Calculated properties

Calculations on an Au (111)/La2O2Se (01-11) stack with r²SCAN+rVV10 yield a shortest distance across of 2.53 Å and an interface dipole of 1.60 eV.

With r²SCAN+rVV10, we obtain for a Ta (100)/CaSe (100) stack a shortest distance across of 2.72 Å and an interface dipole of 1.43 eV.

Calculations on a TiRu (110)/CaTiO3 (001) stack, fit 2 with r²SCAN+rVV10 yield a shortest distance across of 1.92 Å and an interface dipole of 0.897 eV.

Calculations on a Cu3Ge (001)/TeO2 (101) stack with r²SCAN+rVV10 yield a shortest distance across of 1.91 Å and an interface dipole of 0.282 eV.

With r²SCAN+rVV10, we obtain for a Ta (110)/YOF (0001) stack a shortest distance across of 2.17 Å and an interface dipole of 1.71 eV.

With r²SCAN+rVV10, we obtain for Im-3m Nb(110) on Cmce BaB2Se6(001) a shortest distance across of 2.53 Å and an interface dipole of 0.710 eV.

With r²SCAN+rVV10, we obtain for a V2B3 (111)/SnS2 (0001) stack a shortest distance across of 1.79 Å and an interface dipole of -0.874 eV.

Calculations on a TaRu (110)/tetragonal GeO2 (101) stack with r²SCAN+rVV10 yield a shortest distance across of 2.07 Å.

Calculations on Pm-3m MgAu(111) on P6322 BaAl2O4(0001) with r²SCAN+rVV10 yield a shortest distance across of 2.03 Å and an interface dipole of 1.45 eV.

Calculations on a TiRu (100)/AlInAs2 (100) [zincblende (110)] stack, fit 3 with r²SCAN+rVV10 yield a shortest distance across of 2.47 Å and an interface dipole of -0.760 eV.

Calculations on a NiGe (101)/TlInSe2 (100) stack with r²SCAN+rVV10 yield a shortest distance across of 2.32 Å and an interface dipole of -0.0178 eV.

Calculations on a Pd (110)/AgAlO2 (10-10) stack with r²SCAN+rVV10 yield a shortest distance across of 2.11 Å and an interface dipole of 0.198 eV.